Simulation summary

GaAl5Te9 in Cm | r2SCAN meta-GGA | formation energy: -0.52 eV per atom
In4Al15BAs20 in P1, #1 | r2SCAN+rVV10 | bulk modulus: 75 GPa